{"formula": "bare Cu(111) surface", "case": "surface Cu atom (bonded to 9 Cu, and to Zn of the adsorbate; level with the adsorbate-free surface's top heavy atom; one of 3 alike) beside reacted ZnMe2 (split into CH3Zn (on Cu) and CH3 (on Cu)), surface coverage 1.14 nm⁻²", "xc": "r2SCAN on r2SCAN+rVV10 geometries", "remark": "other products may be lower", "Bader charge of Cu (ground state) [e]": -0.08, "Bader charge of Cu (with the core hole, counting its charge) [e]": 0.41, "range of the initial-state Cu 2p3/2 shifts over the like atoms (highest less lowest) [eV]": 0.05}